Relaxed structures from a DFT study of interstitial P in MgZn7Se8 (F-43m)

They can include metastable forms and reference structures, such as a clean host or a free molecule. Learned potentials proposed many of the starting structures, and made any amorphous part.

A periodic cell (Mg4PSe32Zn28, charge -3), relaxed in r2SCAN with forces of up to 0.15 eV/Å left:
65
Lattice="0 11.4043 0 -11.4043 0 0 0 0 11.4043" pbc="T T T"
Zn -5.723 0.037 -0.001
Zn -2.874 2.885 0.017
Zn -0.025 5.704 0.049
Mg -5.776 5.656 0.399
Se -7.517 3.902 0.972
Se -4.144 7.434 1.346
Se -10.065 1.407 1.43
Se -4.295 1.45 1.432
Se -9.928 7.095 1.44
Se -7.152 10.017 1.394
Se -1.505 4.333 1.459
Se -1.418 9.99 1.494
Zn -8.572 0.034 2.82
Zn -11.395 2.95 2.834
Zn -5.797 3.059 2.754
Zn -8.147 5.653 2.754
Zn -2.847 0.054 2.882
Zn -5.74 8.538 2.893
Zn -0.022 8.469 2.856
P -5.825 5.33 3.002
Zn -3.313 5.599 2.966
Se -7.161 1.484 4.192
Se -9.858 4.32 4.17
Se -1.536 7.109 4.205
Se -10.042 10.024 4.235
Se -1.282 1.382 4.278
Se -4.213 9.996 4.268
Se -7.308 7.531 4.465
Se -3.84 3.848 4.647
Zn -5.617 5.601 5.318
Mg -11.371 5.732 5.636
Mg -5.66 0.101 5.686
Zn -8.532 2.894 5.658
Zn -2.839 8.529 5.696
Zn -11.373 11.373 5.71
Zn -8.664 8.811 5.824
Zn -2.469 2.634 6.008
Se -9.956 1.429 7.108
Se -7.079 4.333 7.052
Se -4.296 7.081 7.053
Se -1.417 9.976 7.141
Se -9.949 7.206 7.169
Se -7.091 10.026 7.197
Se -4.201 1.444 7.275
Se -1.326 4.327 7.273
Zn -8.501 5.718 8.526
Zn -5.698 8.476 8.524
Zn -8.544 11.383 8.519
Zn -11.382 2.825 8.555
Zn -5.694 2.952 8.56
Zn -2.897 5.732 8.572
Zn -0.017 8.523 8.563
Zn -2.855 11.366 8.592
Se -7.123 1.379 9.858
Se -1.468 1.466 9.946
Se -10.065 4.331 9.879
Se -9.94 9.934 9.92
Se -4.308 9.995 9.945
Se -4.287 4.331 10.024
Se -7.108 7.114 9.993
Se -1.43 7.163 9.993
Zn -8.852 2.601 11.077
Zn -8.548 8.522 11.393
Zn -2.785 8.708 11.353
Mg -0.031 11.363 11.366

A periodic cell (Mg4PSe32Zn28, charge -1), relaxed in r2SCAN with forces of up to 0.13 eV/Å left:
65
Lattice="0 11.4043 0 -11.4043 0 0 0 0 11.4043" pbc="T T T"
Zn -8.531 2.878 0.056
Se -4.381 7.376 1.228
Se -4.31 1.417 1.409
Se -1.503 4.319 1.397
Se -10.047 7.159 1.37
Se -7.216 10.041 1.355
Se -1.496 9.992 1.398
Se -10.002 1.509 1.456
Se -7.203 4.29 1.475
Zn -3.049 5.886 2.614
Zn -8.596 0.052 2.826
Zn -8.659 5.735 2.837
Zn -5.812 8.603 2.784
Zn -0.029 8.629 2.789
Zn -2.899 11.376 2.837
Zn -5.664 2.875 2.876
Zn -0.101 2.886 2.869
P -4.679 4.722 3.785
Se -1.545 7.293 4.064
Se -7.2 1.494 4.215
Se -10.048 4.273 4.246
Se -7.316 7.276 4.211
Se -4.321 9.946 4.204
Se -10.005 10.012 4.23
Se -1.398 1.307 4.279
Se -3.039 4.491 5.296
Zn -5.823 5.79 5.495
Mg -0.428 5.56 5.57
Zn -8.605 2.889 5.681
Zn -2.919 8.532 5.661
Zn -8.724 8.556 5.721
Zn -11.387 11.346 5.714
Mg -5.78 11.393 5.66
Zn -2.511 2.43 6.145
Se -10.134 7.067 7.03
Se -9.95 1.388 7.129
Se -7.145 4.321 7.05
Se -4.342 7.124 7.097
Se -7.228 9.916 7.118
Se -1.468 9.957 7.104
Se -4.331 1.34 7.236
Se -1.179 4.124 7.549
Zn -8.656 5.706 8.44
Zn -5.757 2.887 8.515
Zn -2.882 5.629 8.485
Zn -5.745 8.535 8.495
Zn -0.041 8.491 8.503
Zn -8.544 11.369 8.548
Zn -2.867 11.343 8.583
Zn -11.189 2.683 8.803
Se -7.254 7.159 9.85
Se -4.299 4.24 9.929
Se -1.493 7.133 9.94
Se -9.99 9.92 9.888
Se -4.36 9.997 9.923
Se -1.487 1.398 9.99
Se -7.17 1.453 9.959
Se -9.906 4.303 10.056
Mg -5.795 5.727 11.345
Zn -2.858 8.653 11.291
Zn -5.739 0.025 11.368
Zn -2.888 2.854 11.392
Zn -0.064 5.705 11.369
Zn -8.594 8.542 11.354
Mg -11.379 11.392 11.4

A periodic cell (Mg4PSe32Zn28, charge +3), relaxed in r2SCAN:
65
Lattice="0 11.4043 0 -11.4043 0 0 0 0 11.4043" pbc="T T T"
Zn -5.716 0.044 0.045
Zn -11.361 5.742 0.048
Mg -5.737 5.678 0.019
Zn -2.928 2.953 0.062
P -0.78 0.973 0.97
Se -9.974 1.405 1.403
Se -4.274 1.444 1.442
Se -1.381 4.312 1.425
Se -9.92 7.144 1.428
Se -7.1 9.963 1.404
Se -1.304 10.107 1.371
Se -7.193 4.2 1.468
Se -4.256 7.123 1.526
Zn -2.916 0.055 2.942
Zn -11.371 2.93 2.936
Zn -5.697 2.878 2.88
Zn -8.518 5.709 2.868
Zn -2.802 5.689 2.892
Zn -11.224 8.523 2.918
Zn -5.696 8.586 2.885
Zn -8.493 11.281 2.899
Se -7.191 1.468 4.199
Se -1.422 7.225 4.211
Se -1.384 1.428 4.31
Se -9.901 4.263 4.264
Se -4.238 4.283 4.283
Se -7.066 7.118 4.264
Se -4.206 9.944 4.278
Se -9.945 9.992 4.345
Mg -5.725 0.024 5.671
Zn -11.359 0.053 5.746
Zn -8.519 2.863 5.716
Zn -2.804 2.891 5.699
Zn -5.665 5.699 5.709
Mg -0.025 5.681 5.68
Zn -8.446 8.548 5.687
Zn -2.82 8.536 5.726
Se -9.807 7.051 7.05
Se -9.919 1.432 7.148
Se -4.247 1.517 7.127
Se -7.064 4.258 7.12
Se -4.23 7.132 7.132
Se -1.416 4.211 7.224
Se -7.12 9.952 7.172
Se -1.334 9.962 7.198
Zn -3.047 11.301 8.307
Zn -11.044 8.442 8.444
Zn -11.243 2.894 8.549
Zn -8.448 5.674 8.548
Zn -2.817 5.718 8.535
Zn -5.697 8.518 8.519
Zn -5.693 2.875 8.59
Zn -8.54 11.375 8.554
Se -4.213 4.287 9.942
Se -7.133 7.18 9.947
Se -7.105 1.408 9.965
Se -9.95 4.344 9.987
Se -1.335 7.209 9.953
Se -9.968 9.986 9.976
Se -4.23 9.991 9.992
Se -1.334 1.39 10.088
Mg -1.121 10.114 10.107
Zn -8.511 2.896 11.292
Zn -3.067 8.29 11.294
Zn -8.554 8.56 11.377

A periodic cell (Mg4PSe32Zn28, charge -2, atomic moments summing to 0.6 μB), relaxed in r2SCAN:
65
Lattice="0 11.4043 0 -11.4043 0 0 0 0 11.4043" pbc="T T T"
Zn -11.375 5.752 0.039
Mg -5.715 5.588 0.444
Se -7.531 3.946 1.016
Se -10.064 1.394 1.424
Se -4.288 1.408 1.393
Se -1.46 4.33 1.41
Se -4.185 7.39 1.413
Se -7.157 10.015 1.377
Se -9.882 7.081 1.461
Se -1.421 9.96 1.458
Zn -5.966 2.761 2.61
Zn -8.59 -0.001 2.815
Zn -2.841 0.011 2.822
Zn -11.386 2.938 2.821
Zn -2.954 5.776 2.817
Zn -11.299 8.56 2.812
Zn -8.088 5.526 2.906
Zn -5.72 8.645 2.888
P -5.698 4.909 3.16
Se -7.215 1.402 4.232
Se -1.375 1.428 4.228
Se -9.894 4.293 4.204
Se -1.384 7.28 4.194
Se -4.199 10.007 4.268
Se -10.024 10.066 4.274
Se -7.25 7.467 4.369
Se -3.542 4.603 4.831
Zn -5.774 5.686 5.432
Mg -5.715 0.014 5.705
Zn -0.034 0.023 5.695
Zn -8.567 2.869 5.675
Mg -0.04 5.708 5.658
Zn -2.844 8.521 5.717
Zn -2.667 2.689 5.836
Zn -8.659 8.728 5.782
Se -9.988 1.424 7.117
Se -7.116 4.323 7.065
Se -4.326 7.16 7.132
Se -1.428 9.998 7.134
Se -4.273 1.487 7.188
Se -9.952 7.167 7.158
Se -7.138 9.962 7.209
Se -1.372 4.248 7.279
Zn -2.884 0.009 8.528
Zn -2.899 5.73 8.549
Zn -0.016 8.524 8.539
Zn -8.575 11.37 8.508
Zn -11.394 2.82 8.581
Zn -5.724 2.955 8.568
Zn -8.498 5.732 8.559
Zn -5.701 8.515 8.605
Se -7.142 1.378 9.86
Se -1.496 1.455 9.938
Se -10.056 4.329 9.888
Se -9.944 9.915 9.92
Se -4.293 4.319 10.017
Se -7.077 7.08 10.035
Se -1.431 7.15 9.983
Se -4.288 10.026 9.951
Zn -8.858 2.601 11.089
Zn -2.812 8.661 11.346
Mg -0.045 11.357 11.34
Zn -5.729 0.018 11.374
Zn -2.883 2.884 11.394
Zn -8.548 8.488 11.38

A periodic cell (Mg4PSe32Zn28, atomic moments summing to 0.6 μB), relaxed in r2SCAN with forces of up to 0.18 eV/Å left:
65
Lattice="0 11.4043 0 -11.4043 0 0 0 0 11.4043" pbc="T T T"
Se -4.306 1.407 1.394
Se -9.994 1.485 1.441
Se -7.28 4.268 1.412
Se -1.494 4.291 1.405
Se -10.052 7.153 1.364
Se -4.338 7.246 1.38
Se -7.194 10.022 1.37
Se -1.508 9.956 1.404
Zn -5.769 2.817 2.749
Zn -2.909 5.816 2.745
Zn -8.59 0.038 2.825
Zn -0.057 2.874 2.85
Zn -8.67 5.728 2.817
Zn -11.401 8.636 2.794
Zn -5.81 8.596 2.821
Zn -2.908 11.358 2.823
P -4.918 4.674 3.817
Se -1.362 1.28 4.232
Se -7.201 1.482 4.218
Se -10.025 4.264 4.243
Se -7.352 7.285 4.21
Se -1.449 7.285 4.15
Se -4.306 9.936 4.218
Se -9.994 10.021 4.245
Se -3.102 4.522 5.034
Zn -5.931 5.86 5.583
Mg -5.75 0.006 5.665
Zn -8.606 2.871 5.678
Mg -0.152 5.695 5.676
Zn -2.897 8.542 5.673
Zn -8.677 8.617 5.733
Zn -11.385 11.335 5.732
Zn -2.502 2.446 5.992
Se -9.975 1.404 7.125
Se -7.167 4.306 7.073
Se -10.027 7.144 7.127
Se -4.343 7.116 7.078
Se -7.19 9.947 7.137
Se -1.467 9.957 7.124
Se -4.286 1.407 7.195
Se -1.296 4.178 7.395
Zn -5.748 2.891 8.52
Zn -8.602 5.71 8.513
Zn -2.909 5.669 8.519
Zn -5.737 8.532 8.506
Zn -0.042 8.526 8.545
Zn -8.565 11.375 8.54
Zn -2.885 11.351 8.578
Zn -11.289 2.746 8.703
Se -7.161 1.44 9.937
Se -4.295 4.241 9.937
Se -1.499 7.128 9.944
Se -7.212 7.171 9.899
Se -9.986 9.94 9.913
Se -4.345 9.968 9.949
Se -1.495 1.417 9.959
Se -9.97 4.301 10.007
Zn -2.89 8.581 11.346
Zn -5.746 0.011 11.364
Zn -8.59 2.844 11.38
Zn -2.889 2.842 11.379
Mg -5.784 5.703 11.377
Zn -0.075 5.708 11.37
Zn -8.594 8.553 11.367
Mg -0.012 11.394 11.399

A periodic cell (Mg4PSe32Zn28, charge +2, atomic moments summing to 0.6 μB), relaxed in r2SCAN with forces of up to 0.11 eV/Å left:
65
Lattice="0 11.4043 0 -11.4043 0 0 0 0 11.4043" pbc="T T T"
Mg -11.392 0.05 0.005
Se -1.804 4.47 1.214
Se -4.29 1.394 1.4
Se -7.058 4.272 1.411
Se -9.978 7.121 1.423
Se -4.281 7.264 1.411
Se -7.145 9.974 1.394
Se -1.426 9.981 1.449
Se -9.654 1.439 1.494
P -10.283 3.519 2.173
Zn -5.658 2.852 2.828
Zn -1.077 2.895 2.803
Zn -8.363 5.852 2.76
Zn -5.721 8.594 2.83
Zn -0.007 8.557 2.825
Zn -2.937 11.308 2.819
Zn -3.032 5.846 2.894
Zn -8.385 11.273 3.028
Se -9.655 4.201 4.249
Se -1.442 7.139 4.201
Se -7.033 1.426 4.27
Se -4.299 4.291 4.289
Se -7.077 7.175 4.298
Se -4.237 9.883 4.255
Se -9.975 9.95 4.281
Se -1.583 1.314 4.381
Mg -11.394 5.682 5.639
Zn -5.692 5.721 5.734
Zn -8.551 8.535 5.733
Zn -2.814 8.518 5.704
Zn -11.339 11.354 5.739
Zn -8.387 2.673 5.821
Zn -2.944 2.88 5.78
Mg -5.63 11.342 5.754
Se -9.975 1.41 7.135
Se -1.43 4.242 7.111
Se -7.146 4.301 7.122
Se -9.958 7.129 7.125
Se -4.247 7.129 7.121
Se -1.412 9.976 7.115
Se -4.237 1.439 7.211
Se -7.164 9.929 7.167
Zn -5.727 2.861 8.502
Zn -0.01 2.858 8.522
Zn -2.809 5.716 8.516
Zn -5.689 8.539 8.538
Zn -11.387 8.555 8.529
Zn -8.576 5.723 8.555
Zn -8.556 11.367 8.552
Zn -2.818 11.383 8.573
Se -4.285 4.276 9.831
Se -7.079 1.389 9.916
Se -1.44 1.484 9.948
Se -7.179 7.175 9.919
Se -9.979 4.257 9.964
Se -1.399 7.138 9.953
Se -9.959 9.964 9.959
Se -4.258 9.966 9.96
Zn -3.031 2.789 11.241
Zn -8.366 2.923 11.239
Mg -5.65 5.762 11.333
Zn -11.378 5.714 11.369
Zn -8.572 8.541 11.373
Zn -2.806 8.581 11.374
Zn -5.695 11.365 11.374

A periodic cell (Mg4PSe32Zn28, charge +2, atomic moments summing to 0.6 μB), relaxed in r2SCAN:
65
Lattice="0 11.4043 0 -11.4043 0 0 0 0 11.4043" pbc="T T T"
Zn -7.674 2.69 0.038
Zn -2.819 8.527 0.001
Zn -5.535 11.259 0.036
Zn -0.178 5.806 0.139
Se -4.267 1.396 1.443
Se -10.015 1.617 1.446
Se -1.55 4.292 1.429
Se -10.001 7.129 1.427
Se -7.117 9.943 1.378
Se -7.04 4.327 1.528
Se -4.238 7.195 1.462
Se -1.472 9.94 1.468
Zn -5.636 2.824 2.896
Zn -0.164 2.982 2.911
Zn -8.622 5.726 2.877
Zn -2.918 5.738 2.889
Zn -5.717 8.529 2.866
Zn -0.032 8.547 2.853
Zn -8.434 11.259 2.904
Zn -2.861 11.37 2.878
Se -7.196 1.465 4.201
Se -9.969 4.238 4.236
Se -1.478 7.171 4.236
Se -4.272 9.933 4.237
Se -1.416 1.403 4.262
Se -4.293 4.282 4.294
Se -7.153 7.112 4.263
Se -9.996 9.984 4.25
Zn -2.865 2.833 5.644
Zn -8.594 2.825 5.685
Zn -5.734 5.701 5.697
Mg -0.003 5.735 5.681
Zn -8.571 8.529 5.683
Zn -2.884 8.542 5.69
Mg -5.738 11.391 5.672
Zn -0.008 11.392 5.71
Se -10.001 1.435 7.135
Se -4.211 1.419 7.079
Se -7.138 4.227 7.107
Se -1.537 4.294 7.07
Se -4.314 7.127 7.106
Se -7.191 9.926 7.13
Se -1.422 9.952 7.1
Se -9.958 7.155 7.182
Zn -0.234 2.801 8.38
Zn -5.568 2.883 8.436
Zn -8.46 5.74 8.455
Zn -2.88 5.735 8.526
Zn -5.741 8.531 8.522
Zn -2.894 11.332 8.495
Zn -8.575 11.363 8.521
Zn -0.001 8.583 8.562
Se -6.803 1.229 9.811
Se -1.57 1.435 9.905
Se -4.237 4.259 9.914
Se -7.189 7.143 9.944
Se -1.429 7.136 9.946
Se -4.235 9.88 9.937
Se -10.241 4.338 9.965
Se -9.945 9.963 9.963
P -9.842 2.199 10.611
Zn -2.92 2.829 11.381
Mg -5.635 5.76 11.369
Zn -8.59 8.527 11.386
Mg -0.091 11.379 11.371

A periodic cell (Mg4PSe32Zn28, charge +2, atomic moments summing to 0.6 μB), relaxed in r2SCAN with forces of up to 0.11 eV/Å left:
65
Lattice="0 11.4043 0 -11.4043 0 0 0 0 11.4043" pbc="T T T"
Mg -0.004 0.01 0.03
Zn -8.516 2.879 0.01
Zn -2.919 2.912 0.041
Mg -5.697 5.7 0.005
Zn -8.511 8.5 0.05
Zn -2.882 8.515 0.002
Se -9.923 1.485 1.43
Se -4.368 1.457 1.38
Se -1.463 4.367 1.381
Se -9.961 7.084 1.423
Se -1.479 9.92 1.423
Se -7.09 9.963 1.411
Se -7.151 4.256 1.48
Se -4.256 7.158 1.48
Zn -11.371 2.972 2.688
Zn -2.987 11.348 2.67
Zn -8.489 0.026 2.755
Zn -0.025 8.486 2.751
Zn -5.734 2.865 2.883
Zn -8.553 5.673 2.878
Zn -2.882 5.715 2.878
Zn -5.72 8.53 2.866
Se -1.627 1.599 3.918
Se -9.886 9.887 4.121
Se -9.987 4.227 4.247
Se -1.444 7.176 4.243
Se -4.262 9.978 4.222
Se -7.193 1.446 4.255
Se -4.295 4.287 4.295
Se -7.149 7.129 4.286
Zn -0.088 0.015 4.723
Zn -2.96 8.484 5.57
Mg -5.714 0.011 5.709
Zn -8.562 2.874 5.654
Zn -2.885 2.871 5.722
Zn -5.732 5.702 5.698
Mg -0.005 5.712 5.714
Zn -8.525 8.519 5.762
P -0.647 0.738 6.903
Se -7.152 4.254 7.119
Se -4.257 7.136 7.116
Se -4.229 1.439 7.162
Se -1.435 4.223 7.158
Se -9.936 7.15 7.17
Se -7.143 9.933 7.166
Se -1.344 9.99 7.293
Se -9.909 1.396 7.385
Zn -5.689 2.86 8.528
Zn -2.849 5.68 8.528
Zn -8.521 5.704 8.557
Zn -5.7 8.52 8.552
Zn -2.965 0.048 8.715
Zn -0.054 2.985 8.745
Zn -11.275 8.461 8.69
Zn -8.428 11.241 8.727
Se -4.256 4.261 9.914
Se -7.146 7.154 9.943
Se -7.112 1.454 9.967
Se -1.497 1.494 10.044
Se -9.939 4.335 10.025
Se -1.453 7.128 9.957
Se -9.924 9.912 10.049
Se -4.317 9.942 10.006
Zn -5.736 0.004 11.378
Zn -0.011 5.745 11.387

A periodic cell (Mg4PSe32Zn28, charge +1), relaxed in r2SCAN with forces of up to 0.10 eV/Å left:
65
Lattice="0 11.4043 0 -11.4043 0 0 0 0 11.4043" pbc="T T T"
Mg -5.717 5.738 0.027
Zn -0.032 5.702 0.009
Zn -8.569 8.576 0.046
Mg -11.374 0.025 0.078
Zn -5.758 0.053 0.084
Zn -2.83 2.748 0.143
Zn -8.586 2.903 0.05
Zn -2.97 8.679 0.091
Se -1.461 4.324 1.433
Se -10.012 7.139 1.422
Se -4.321 1.43 1.52
Se -9.961 1.535 1.518
Se -7.188 4.295 1.494
Se -4.269 7.187 1.48
Se -1.442 9.941 1.476
Se -7.166 10.002 1.472
Zn -2.846 11.387 2.817
Zn -8.577 0.048 2.885
Zn -5.739 2.912 2.894
Zn -11.396 2.953 2.901
Zn -8.597 5.717 2.901
Zn -2.872 5.745 2.876
Zn -11.401 8.552 2.882
Zn -5.741 8.569 2.872
Se -1.408 1.39 4.186
Se -4.3 10.028 4.19
Se -7.21 1.539 4.267
Se -4.267 4.312 4.323
Se -10.035 4.376 4.342
Se -7.125 7.144 4.317
Se -1.503 7.215 4.26
Se -9.974 9.984 4.282
Zn -2.931 2.667 5.578
Zn -2.816 8.773 5.598
Mg -5.769 0.027 5.681
Zn -11.366 0.061 5.674
Zn -8.592 2.955 5.707
Zn -5.698 5.722 5.737
Zn -8.586 8.547 5.716
Mg -0.196 5.791 5.902
Se -1.279 3.745 7.004
Se -9.874 1.387 7.12
Se -4.313 7.465 7.122
Se -1.409 10.111 7.116
Se -4.303 1.432 7.171
Se -7.116 4.329 7.169
Se -9.959 7.206 7.219
Se -7.179 9.949 7.152
P -2.271 6.683 7.953
Zn -5.833 2.748 8.546
Zn -11.3 8.768 8.521
Zn -2.863 0.043 8.582
Zn -11.258 2.663 8.65
Zn -2.863 4.624 8.569
Zn -8.565 5.74 8.584
Zn -8.514 11.39 8.568
Zn -5.808 8.703 8.702
Se -7.202 1.423 10.042
Se -1.453 1.435 10.018
Se -10.009 4.309 9.984
Se -7.177 7.185 9.987
Se -1.413 7.438 9.999
Se -9.895 10.024 10.007
Se -4.318 10.086 10.038
Se -4.414 3.985 10.13

A periodic cell (Mg4PSe32Zn28, charge +1), relaxed in r2SCAN with forces of up to 0.10 eV/Å left:
65
Lattice="0 11.4043 0 -11.4043 0 0 0 0 11.4043" pbc="T T T"
Mg -11.297 0.107 0.012
Zn -2.852 2.818 0.026
Se -4.725 1.658 1.202
Se -9.781 1.526 1.438
Se -1.395 4.253 1.432
Se -7.201 4.377 1.395
Se -9.981 7.113 1.384
Se -1.161 9.798 1.446
Se -7.143 9.956 1.39
Se -4.212 7.185 1.478
P -1.701 0.555 2.165
Zn -3.808 0.082 2.733
Zn -8.483 0.026 2.833
Zn -11.185 2.971 2.807
Zn -2.813 5.696 2.833
Zn -8.555 5.763 2.821
Zn -5.78 8.497 2.821
Zn -5.883 3.017 2.877
Zn -11.222 8.438 2.995
Se -4.253 4.267 4.237
Se -1.114 1.428 4.267
Se -7.166 1.501 4.269
Se -9.871 4.337 4.279
Se -7.113 7.094 4.282
Se -1.448 7.164 4.252
Se -4.405 9.884 4.303
Se -9.843 9.96 4.287
Zn -2.871 2.828 5.662
Zn -8.547 2.885 5.735
Mg -11.394 5.72 5.731
Zn -5.663 5.693 5.702
Zn -8.481 8.515 5.742
Zn -2.813 8.572 5.694
Mg -5.774 0.026 5.761
Zn -11.25 11.29 5.758
Se -4.206 1.44 7.131
Se -9.983 1.453 7.122
Se -1.459 4.208 7.111
Se -7.09 4.296 7.124
Se -4.244 7.148 7.105
Se -1.393 9.975 7.111
Se -9.928 7.174 7.177
Se -7.151 9.93 7.206
Zn -5.646 2.88 8.522
Zn -8.522 5.716 8.548
Zn -2.826 5.705 8.518
Zn -8.586 11.403 8.511
Zn -2.815 11.402 8.533
Zn -0.026 2.85 8.558
Zn -5.665 8.546 8.567
Zn -11.375 8.562 8.575
Se -7.168 1.466 9.843
Se -1.464 1.449 9.947
Se -9.98 4.29 9.936
Se -4.191 4.257 9.921
Se -7.141 7.178 9.938
Se -9.937 9.979 9.933
Se -1.421 7.148 9.977
Se -4.252 10.013 9.985
Zn -5.876 11.373 11.25
Zn -8.491 2.908 11.33
Mg -5.64 5.74 11.365
Zn -0.012 5.678 11.374
Zn -8.578 8.548 11.367
Zn -2.88 8.549 11.39

A periodic cell (Mg4PSe32Zn28, atomic moments summing to 0.6 μB), relaxed in r2SCAN with forces of up to 0.24 eV/Å left:
65
Lattice="0 11.4043 0 -11.4043 0 0 0 0 11.4043" pbc="T T T"
Zn -2.866 2.827 0.022
Zn -11.383 5.706 0.003
Mg -5.68 5.662 0.03
Zn -2.733 8.485 0.109
Se -4.318 1.412 1.404
Se -9.945 1.473 1.435
Se -1.43 4.284 1.402
Se -9.966 7.157 1.391
Se -7.134 9.979 1.409
Se -7.18 4.24 1.45
Se -4.227 7.134 1.476
Se -1.429 9.979 1.464
Zn -5.73 2.842 2.821
Zn -0.019 2.845 2.816
Zn -8.581 5.698 2.811
Zn -5.709 8.543 2.822
Zn -0.036 8.538 2.803
Zn -8.591 11.392 2.834
Zn -2.887 11.4 2.826
Zn -2.851 5.667 2.867
Se -1.468 1.446 4.225
Se -7.186 1.469 4.22
Se -4.294 4.25 4.248
Se -9.963 4.252 4.194
Se -7.115 7.084 4.225
Se -1.461 7.156 4.215
Se -4.261 9.933 4.231
Se -10.09 9.989 4.191
Zn -8.618 8.444 5.546
Zn -0.063 0.031 5.664
Mg -5.647 0.066 5.683
Zn -8.596 2.859 5.673
Zn -2.819 2.896 5.682
Zn -5.728 5.641 5.676
Mg -11.386 5.72 5.67
Zn -2.831 8.563 5.679
P -7.92 10.334 6.611
Se -10.183 1.611 7.074
Se -7.134 4.244 7.111
Se -1.457 4.304 7.129
Se -4.18 7.002 7.054
Se -9.926 7.145 7.149
Se -1.43 9.982 7.121
Se -4.16 1.524 7.154
Se -6.178 10.222 7.925
Zn -8.763 0.181 8.449
Zn -8.543 5.672 8.528
Zn -11.391 8.549 8.528
Zn -5.706 2.819 8.556
Zn -0.093 2.957 8.588
Zn -2.82 5.655 8.58
Zn -2.849 11.389 8.584
Zn -5.346 8.18 8.762
Se -4.241 4.221 9.947
Se -9.922 9.962 9.887
Se -7.19 1.443 9.957
Se -1.461 1.477 9.955
Se -9.982 4.301 9.972
Se -7.142 7.099 9.963
Se -1.394 7.115 9.972
Se -4.106 9.927 10.145
Mg -11.381 0.003 11.373
Zn -8.562 2.872 11.383
Zn -8.529 8.572 11.363
Zn -5.728 11.382 11.355

A periodic cell (Mg4PSe32Zn28, atomic moments summing to 0.6 μB), relaxed in r2SCAN with forces of up to 0.22 eV/Å left:
65
Lattice="0 11.4043 0 -11.4043 0 0 0 0 11.4043" pbc="T T T"
Mg -0.031 0.018 0.006
Zn -8.885 8.82 0.233
Se -4.287 1.416 1.4
Se -9.955 1.484 1.43
Se -7.149 4.277 1.384
Se -1.428 4.253 1.392
Se -1.479 9.942 1.443
Se -10.057 7.107 1.454
Se -4.201 7.133 1.482
Se -7.167 10.123 1.559
Zn -0.025 2.846 2.821
Zn -5.719 2.871 2.798
Zn -8.539 5.692 2.818
Zn -2.825 5.674 2.835
Zn -5.725 8.536 2.824
Zn -2.883 11.395 2.83
Zn -8.604 0.107 2.923
Zn -0.04 8.572 2.862
Se -1.442 1.416 4.238
Se -7.134 1.481 4.237
Se -9.948 4.229 4.19
Se -4.274 4.26 4.232
Se -1.46 7.147 4.214
Se -4.255 9.927 4.217
Se -7.142 7.116 4.26
Se -10 9.996 4.261
Zn -8.591 2.801 5.635
Mg -0.031 5.657 5.638
Zn -2.82 8.566 5.642
Zn -2.877 2.825 5.665
Zn -5.721 5.651 5.669
Zn -8.583 8.541 5.667
Mg -5.724 11.365 5.688
Zn -0.031 11.402 5.675
Se -7.155 4.17 7.016
Se -4.206 7.097 7.021
Se -9.991 1.4 7.091
Se -4.257 1.436 7.12
Se -1.463 4.205 7.114
Se -10.064 7.195 7.074
Se -1.451 9.994 7.091
Se -7.179 9.891 7.16
Zn -8.766 5.661 8.382
Zn -2.845 0.029 8.519
Zn -5.716 2.829 8.515
Zn -0.013 2.824 8.512
Zn -2.862 5.65 8.516
Zn -5.625 8.516 8.458
Zn -0.098 8.541 8.525
Zn -8.569 11.384 8.528
P -6.774 6.374 9.17
Se -7.15 1.409 9.947
Se -1.436 1.438 9.909
Se -4.161 4.128 9.913
Se -10.024 4.265 9.941
Se -10.047 9.975 9.891
Se -4.239 10.012 9.925
Se -1.47 7.109 9.953
Se -6.886 7.935 10.732
Mg -5.587 5.661 11.328
Zn -2.814 2.783 11.388
Zn -8.556 2.867 11.366
Zn -0.04 5.693 11.369
Zn -2.881 8.55 11.39
Zn -5.723 11.389 11.384

A periodic cell (Mg4PSe32Zn28, charge +2, atomic moments summing to 0.6 μB), relaxed in r2SCAN:
65
Lattice="0 11.4043 0 -11.4043 0 0 0 0 11.4043" pbc="T T T"
Mg -5.742 5.778 0.05
Mg -11.402 0.037 0.069
Zn -5.772 0.052 0.093
Zn -2.849 2.774 0.117
Zn -8.582 2.889 0.056
Zn -11.364 5.629 0.075
Zn -8.582 8.583 0.056
Zn -3.024 8.713 0.115
Se -1.467 4.31 1.445
Se -10.017 7.145 1.436
Se -4.321 1.439 1.5
Se -9.959 1.514 1.508
Se -7.179 4.285 1.484
Se -4.274 7.195 1.503
Se -1.458 9.943 1.471
Se -7.169 9.998 1.476
Zn -2.862 11.39 2.818
Zn -8.577 0.04 2.888
Zn -11.402 2.906 2.887
Zn -5.748 2.892 2.887
Zn -8.579 5.716 2.885
Zn -2.872 5.745 2.877
Zn -5.75 8.579 2.884
Zn -0.014 8.565 2.883
Se -1.417 1.384 4.207
Se -4.301 10.023 4.222
Se -7.2 1.518 4.269
Se -9.987 4.315 4.294
Se -4.265 4.295 4.302
Se -7.131 7.145 4.325
Se -1.502 7.204 4.271
Se -9.981 9.981 4.287
Zn -2.94 2.675 5.578
Zn -2.816 8.76 5.603
Zn -11.369 0.047 5.677
Mg -5.762 0.037 5.711
Zn -8.584 2.907 5.714
Zn -5.763 5.628 5.666
Zn -8.582 8.562 5.728
Mg -0.06 5.776 5.771
Se -1.262 3.841 6.974
Se -9.901 1.384 7.13
Se -1.42 10.099 7.131
Se -4.293 1.463 7.187
Se -7.135 4.31 7.177
Se -9.965 7.2 7.218
Se -4.305 7.379 7.186
Se -7.17 9.945 7.17
P -2.201 6.838 7.909
Zn -2.814 4.626 8.516
Zn -11.3 8.756 8.527
Zn -2.87 0.052 8.583
Zn -5.815 2.774 8.571
Zn -8.566 5.743 8.585
Zn -8.515 11.394 8.579
Zn -11.268 2.678 8.651
Zn -5.813 8.713 8.735
Se -7.189 1.432 10.043
Se -1.469 1.462 10.001
Se -9.996 4.297 9.98
Se -7.197 7.196 9.99
Se -1.478 7.375 10.014
Se -9.919 10.022 10.01
Se -4.326 10.106 10.034
Se -4.375 4.101 10.089
